Simulation summary

With r2SCAN with HSE06's opening, we obtain for a-SiO2/largely crystalline HfO2 with a layer of (Pr,Zr)Ox, Pr:Zr = 75:25 (remark: a learned potential made the glass; 4f levels left out) a computed slab band-gap energy of 4.973 eV.
Calculations on amorphous SiO2/largely crystalline HfO2 with an oxide layer of 75% Nd and 25% In with r2SCAN with HSE06's opening (remark: a learned potential made the glass; 4f levels left out) yield a computed slab band-gap energy of 4.591 eV.